First-principles data

- clean Ta(110) surface, surface Ta atom (bonded to 10 Ta, and to 6 C of the adsorbate; 0.2 Å above the adsorbate-free surface's top heavy atom) beside intact adsorbed aniline, coverage 0.81 × 10¹⁴ cm⁻²: r2SCAN on r2SCAN+rVV10 geometries ground-state QTAIM charge of Ta 0.53 e, Bader atomic charge q(Ta) in the core-hole final state, hole charge counted -0.15 e